Simulation summary

r²SCAN with half a core hole predicts that an O atom (neighbours Ga at 1.81 Å (which has 4 O), Ga at 1.89 Å (5 O), Ga at 1.94 Å (5 O)) in Ga₂O₃ in the amorphous state (melt-quench model no. 5, without defects, 1 eV smearing, energy calibration from the experimental ZnO peak position) (remark: such values missed their lab check; a learned potential made the glass) has an O K-edge onset energy (σ = 0.25 Mb) of 532.47 eV, a center of gravity of the O K-edge absorption from 528 to 548 eV of 539.66 eV, an energy of the 1st of 4 peaks in the oxygen K-edge X-ray absorption spectrum of 535.0 eV, a hν at the 2nd of 4 O K-edge absorption maxima of 537.3 eV, an O K-edge XAS peak energy E_peak (3rd of 4) of 542.1 eV and a 4th peak energy in O K-XANES (of 4 peaks) of 546.8 eV.
rev-vdW-DF2 predicts that Ni(cyclo[CCHCHCHCH]) adsorbed on Al-terminated NiAl(100) has a d_min(Ni–Al), adsorbate Ni to surface Al of 2.31 Å, a shortest bond between an Ni atom of the adsorbate and an Ni atom of the surface of 2.64 Å, a d_min(C–Al), adsorbate C to surface Al of 1.99 Å, a longest carbon-carbon bond length in the adsorbate of 1.54 Å and a longest intra-adsorbate Ni-C bond length of 2.22 Å.